According to r2SCAN + harmonic transition-state theory, an extra He atom in amorphous TiN (mean over cells, no tunneling) (remark: not checked against measurements; for H in metallic glasses such barriers are mostly above the measured ones; a learned potential made the glass; may be off by several orders of magnitude) has a decimal logarithm of diffusivity D in m²·s⁻¹ at T = 25 °C of -43.6, a decimal logarithm of diffusivity D in m²·s⁻¹ at T = 100 °C of -36.2 and a decimal logarithm of diffusivity D in m²·s⁻¹ at T = 400 °C of -23.1.

At the rev-vdW-DF2 level, the dissociation of adsorbed H2 into 2 adsorbed H on Si-terminated CoSi2(111) precovered with Cl at 9.9 atoms/nm² (supercell area of 1.12 nm²) (remark: this method missed its lab check on clean surfaces' barriers; the layer has a lower arrangement that the search missed; the barrier may be too high, as the path starts above the reactants' lowest state; the surface itself rearranges; counts from the reactant's rearranged layer; the top may be too high, as its layer is in a higher form than the reactant's; may include a further rebuilding of the surface; DFT didn't follow the whole path) shows a transition-state energy referenced to the vapour-phase reactant of 1.48 eV.

At the r2SCAN on r2SCAN+rVV10 geometries level, the reaction Si-C + CH3OH → Si-OCH3 + H-C of one molecule with one Si-C bond in hydrogenated amorphous silicon carbide (SiC:H) with 42% H (modelled as Si40C44H60) (lowest found in a search over such bonds) (remark: the same calculation in r2SCAN+rVV10 missed its lab check on reaction energies; the glass is a bond-switching model) shows an energy of reaction from the separated gas molecule and glass, negative when energetically favored of -1.29 eV.

At the r2SCAN+rVV10//rev-vdW-DF2 level, bond cleavage in HCOOH* to yield COOH* and H* on Ir(211) with an acetylacetonate adlayer of 1.6 ligands nm⁻² (1.82 nm² cell, acac: acetylacetonate) (remark: the same calculation in rev-vdW-DF2 missed its lab check on clean surfaces' barriers; the layer has a lower arrangement that the search missed; counts from the reactant's rearranged layer; the top may be too high, as its layer is in a higher form than the reactant's; the search may have missed a lower arrangement of the layer) shows a reverse activation barrier from the separately adsorbed products of 1.59 eV.

At the HSE06 level, H interstitial near the interface of a-SiO2 and the (010) face of β-phase Ga2O3 (0.0 Å into the β-Ga2O3 from interface 2, bonded to 1 O at charge +1, bonded to 1 Ga at charge -1) (remark: one site in one model; the H stays a proton, with its electrons on the stack's own atoms; this method missed its lab check) shows an effective Hubbard correlation energy U of the defect at charge 0 of -0.17 eV.

According to r2SCAN+rVV10//rev-vdW-DF2, the reaction Al(iPr-amd)I* → Al(iPr-amd)* + I* on Al-terminated NiAl(100) (iPr-amd: N,N'-diisopropylacetamidinate) (remark: the same calculation in rev-vdW-DF2 missed its lab check; the barrier may be far too high, as the top wasn't joined to the reactant; no saddle, as the path falls straight to the products) has an energy of the highest point on the proposed path relative to the adsorbed reactant of 0.44 eV.

According to PBEsol, the band of the Al-N stretch of NH2 bonded to Al (2 modes per cell) at the reacting site before the step N-H* + SiMe3(NMe2) → N-SiMe3* + HNMe2 on AlN(10-10) fully covered with Al–NH2 and N–H groups (one adsorbate per top-layer Al or N) (0.9 nm² surface cell) (remark: not checked against measurements) has an infrared intensity per cell for polarization perpendicular to the surface of 39 km/mol.

According to ωB97M-V//ωB97X-D3(BJ), gaseous MoF5(hmds) (name: (bis(trimethylsilyl)amido)pentafluoromolybdenum) (remark: the ion is at best metastable) has an energy change of the cation on relaxation from the neutral geometry of -0.80 eV.